First-principles data

[PBE] VTi2NiSi4 in Pm, monoclinic: volume = 14 Å³/atom
[PET-OMat-S (machine-learned potential)] In2NAs in R3m, rhombohedral: volume = 22 Å³/atom